Simulation summary

Crystal; Symmetry; Method; Electron effective mass [m0]
HfZrIr2Sb2; Pm, No. 6; DFT-r2SCAN; 0.46
MnGa2WO8; Cmmm, No. 65; r2SCAN+U; 0.75
Cd3Zn3(BO3)4; R3, No. 146; DFT-r2SCAN; 0.41
RbLi2YCl6; R-3, No. 148; r2SCAN+rVV10; 3.40
PaPuMoO6; P-31c, No. 163; DFT-r2SCAN; 3.50
rubidium tellurite; P-3, No. 147; DFT-r2SCAN; 1.20
CsYCuBr5; C2/c, No. 15; r2SCAN+rVV10; 0.85
orthorhombic distrontium silicide; Pnma, No. 62; DFT-r2SCAN; 0.29
sodium tetrahydrogallate; Cmcm, No. 63; DFT-r2SCAN; 0.67
K3TlLa2O6; C2/m, No. 12; DFT-r2SCAN; 0.73
CoInTiSe3; P21/m, No. 11; DFT-r2SCAN; 1.90
FrK5I6; C2/m; r2SCAN+rVV10; 0.34
ErPaN2Se; I4mm, No. 107; DFT-r2SCAN; 1.60
Ba2Cd(HPO4)2(H2PO4)2; P21/c, No. 14; DFT-r2SCAN; 0.60
ordered LaSe1.75S0.25; P1, No. 1; r2SCAN+rVV10; 0.42
Cs2GaTiI6; Immm; r2SCAN+U+rVV10; 3.30
K2InPu3O12; C2, No. 5; DFT-r2SCAN; 4.70
gallium(II) iodide; C2/m, No. 12; r2SCAN+rVV10; 0.38
CaCrP2O7; P-1, No. 2; r2SCAN+U; 2.50
RbLuHgS3; Cmcm, No. 63; r2SCAN+rVV10; 0.38
YO2; P-1, No. 2; DFT-r2SCAN; 5.10
KRuTeO6; P312, No. 149; DFT-r2SCAN; 2.80
C13H15NO5S; P-1, No. 2; r2SCAN+rVV10; 2.60
Ca2YSbO6; Pc, No. 7; DFT-r2SCAN; 0.53